Computed values

compound, symmetry, system, functional, result
Ga6NP4As, #156, under 7.5 GPa pressure, r2SCAN, a-axis length 3.683 Å; lattice parameter c 18.21 Å; density 4.899 g/cm3; mean NN distance 2.217 Å; shortest Ga–X distance (X in the first shell) 1.935 Å; longest Ga–neighbour distance in the first coordination sphere 2.383 Å
Li2ThBi2 intermetallic, #164, under 3 GPa pressure, HSE06, mean atomic volume 26.4 Å^3/atom